Simulation summary

Task: estimate the HSE06 result for platinum substituting for silicon ($\mathrm{Pt_{Si}}$) in beta-Si$_{3}$N$_{4}$ (net charge +1, electron spin 1/2, roughly Cs local symmetry).
Answer: net spin magnetization summed over all N sites 0.57 electrons, net spin magnetization summed over all Pt sites 0.39 electrons and net spin magnetization summed over all Si sites 0.04 electrons